First-principles data

[DFT (r2SCAN)] ordered Ba0.25Ca5.75SnO8 [#65], (001) surface: surface energy σ = 0.66 J m⁻²